WTiMo2S8 in P3m1 by GFN1-xTB (tight binding) (remark: doubtful: it relaxed to a cell whose proportions differ from the given one's by over 8%) → mean density of states in a window of roughly ±0.4 eV centred on E_F 0.254 states/eV per atom